Simulation summary

Formula, Space group, Method, Result
NiIrGa, C2/m, DFT-r2SCAN, EFG tensor eigenvalue Vzz for Ga -2.96 ×10²¹ V/m²; quadrupole asymmetry parameter for gallium 0.08; magnitude of e²qQ/h at the Ga site 12.2 MHz; highest-frequency Ga NQR line 6.13 MHz
ZrTi3Ru4, Pmmm, DFT-r2SCAN, EFG tensor eigenvalue Vzz for Zr 1.22 ×10²¹ V/m²; quadrupole asymmetry parameter for zirconium 0.72; magnitude of e²qQ/h at the Zr site 5.21 MHz; highest-frequency Zr NQR line 1.44 MHz